Ga2NI (P-6m2), on the lattice of Ga2NBr by rVV10 => density of states N(E) averaged over approximately EF ± 0.2 eV 0.200 states/eV per atom
SrCaNb2O6 (P4/mmm) by RPBE (remark: doubtful: it includes the strain energy of another functional's geometry) => formation energy -2.58 eV/atom
TiVO4 (Cmmm) by GGA-PBEsol => density of states N(E) averaged over approximately EF ± 0.2 eV 0.482 states/eV per atom, spin polarization near EF 98.84 %, maximum site-projected spin moment 0.853 μ_B
pre-perovskite lead(II) titanate (I4/m), -0.75% (110) biaxial strain by GGA-PBE => harmonic average of the effective mass of holes over crystal directions 1.237 mₑ, E_strain 0.862 meV per atom, mean in-plane stress (negative in compression) -1.208 GPa